polar orthorhombic Hf₀.₅Zr₀.₅O₂(001) thin film (space group Pca2_1) with copper (001) top and bottom electrodes shorted together, film thickness 8 cation planes, chemically ordered alloy, face-centered cubic copper strained in-plane to match the film, atomically sharp interfaces, single-domain state, P measured from cubic fluorite by RPBE on r2SCAN+rVV10 geometries (remark: not checked against measurements) -> internal electric field along the film normal (positive along the polarization) 0.3 MV/cm
Be₁₇Hf₂ in R3̄m, r2SCAN-optimized geometry by r2SCAN with spin–orbit coupling + Boltzmann transport with a constant mean free path (remark: the same calculation in r2SCAN missed its lab check) -> ordinary Hall coefficient for B ∥ a and ωcτ ≪ 1 at 295 K (RH < 0 for electrons) 3.08 ×10⁻¹⁰ m³/C, weak-field ordinary Hall constant at 295 K for a c-axis field (positive if hole-like) 2.55 ×10⁻¹⁰ m³/C, directional mean of the ordinary Hall coefficient for ωcτ ≪ 1 at 295 K (RH < 0 for electrons) 2.90 ×10⁻¹⁰ m³/C
[Ru(C₃H₄N₂)(OH)(H₂O)₄]²⁺ complex in water, octahedral, doublet, ligand bound by 1 ring N, protonated at ring N; ligand, in any protonation state: imidazole by B3LYP-D4/C-PCM with no outer waters -> ruthenium–ring nitrogen bond length 2.037 angstrom, Ru–O distance to the hydroxido ligand 1.915 angstrom, distance from Ru to the nearest coordinated water oxygen 2.067 angstrom, greatest ruthenium–oxygen bond length to an aqua ligand 2.154 angstrom
aqueous cleavage of the Si-O bond of Si(OH)2-O in the ring Si(OH)2O(Si(OH)2O)2 (a cluster model of strained SiO2) by acid hydrolysis with H3O⁺, plus 3 explicit H2O, etchant conc. 1 M, proceeding associatively by LC-ωPBE-D3(BJ)/SMD//B3LYP-D4 (remark: this method missed its lab check; the change with temperature is unreliable; probably too high, as the hydronium must stay beside the bond) -> log10 of the per-bond transition state theory rate in s⁻¹ at 80 °C in 1 M etchant -2.9, log10 of the per-bond transition state theory rate in s⁻¹ at 160 °C in 1 M etchant -2.0
isolated neutral Mo–Pt atom pair, most stable electronic state found, E = 0 for the dissociated atoms by scalar-relativistic LDA (remark: not checked against measurements; lacks spin-orbit coupling, which matters here) -> interaction energy ΔE_int at 1.8 Å -0.901 eV, interaction energy ΔE_int at 2 Å -4.066 eV, interaction energy ΔE_int at 2.2 Å -4.749 eV
Al(C2H5)I2 adsorbed on Al-terminated Al3Ta(110) by detailed balance with unit sticking on r2SCAN+rVV10//rev-vdW-DF2 (remark: the same calculation in rev-vdW-DF2 missed its lab check on binding energies) -> log₁₀ of the desorption rate coefficient in s⁻¹ at 200 °C -6.2, log₁₀ of the desorption rate coefficient in s⁻¹ at 300 °C -1.9, log₁₀ of the desorption rate coefficient in s⁻¹ at 400 °C 1.0
gaseous neopentasilane (Si5H12), Si atom (bonded to 4 Si), one molecule in free space by HSE06 ΔSCF on r2SCAN+rVV10 geometries -> Si 2p3/2 binding energy (referenced to the vacuum level, calibrated to one measured line) 105.59 eV, ΔEB(Si 2p3/2) relative to Si bound to 4 H in SiH₄(g) -1.51 eV
HfRuP in P-62m by TASK (remark: not checked against measurements; the lattice has imaginary phonons at 295 K in one or more functionals) -> ρ₀λ product along a (constant mean free path approximation) 33.8 ×10⁻¹⁶ Ω m², (ρ₀λ)_c, constant mean free path 8.24 ×10⁻¹⁶ Ω m², (ρ₀λ)_avg, average over transport directions, constant mean free path 16.6 ×10⁻¹⁶ Ω m²